DFT results

Calculations on an atomically thin sheet of TiCo2Se3 (P21/m) (1 layer) with PBEsol+DMFT yield a largest long-lived d-shell local moment in the paramagnetic state of 1.225 μ_B, a largest instantaneous d-electron local moment of 1.739 μ_B and a mass enhancement factor of 3.156.
With DFT (PBEsol), we obtain for a neutral Pd-on-Mo antisite in MoPd4 (R-3m) (35-atom cell) an electronic density of states near the Fermi level (within about 0.4 eV) of 1.137 states/eV per atom.
With PET-MAD-S 1.6 (machine-learned potential), we obtain for ordered AgTe0.25Se0.25S1.5 (P1) a polycrystalline transverse sound velocity of 1.497 km/s and a Debye temperature ΘD from the average sound velocity of 174.8 K.
Calculations on Ge2Mg2S3Te (Cm) with WC yield a calculated bandgap energy of 0.88 eV.
With DFT (PBEsol), we obtain for Ga on the Sn site in HgSnBi2 (Fm-3m) (1 in 8) an electronic density of states near the Fermi level (within about 0.4 eV) of 0.610 states/eV per atom.
With BEEF-vdW, we obtain for a neutral Pd-on-Al antisite in LaPd2Al3 (P6/mmm) (36-atom cell, from the pure elements) (remark: doubtful: it includes the strain energy of another functional's geometry) a defect formation enthalpy ΔHf of 0.01 eV.
With rVV10, we obtain for vanadium on the Ta site in TiTaW6 (P4/mmm) (1 in 4) an electronic density of states near the Fermi level (within about 0.4 eV) of 0.605 states/eV per atom.
Calculations on SrCaZnAs2 (110) (Cmc21) (8.2 Å film) with hybrid DFT (HSE06) yield a calculated bandgap energy of 1.60 eV.
Calculations on a neutral Si interstitial in Ge9Si5 (Cm) (42-atom cell, Si-rich) with DFT (LDA) (remark: doubtful: it includes the strain energy of another functional's geometry) yield a defect formation enthalpy ΔHf of 3.41 eV.
Calculations on Fe2SN3 (Pm) with MACE-MPA-0 (machine-learned potential) (remark: doubtful: it relaxed to a cell whose proportions differ from the given one's by over 8%) yield a bulk modulus B of 91 GPa.
With hybrid DFT (HSE06), we obtain for Ga on the B site (site 3 of 3) in AlB6N7 (C2) (1 in 24) a calculated widest gap in the density of states around EF of 5.156 eV and a calculated electronic gap between occupied and empty levels of 5.156 eV.
With HSEsol, we obtain for an atomically thin sheet of SiBiTe3 (P-31m) (1 layer) a valence band maximum below the vacuum level of 5.74 eV.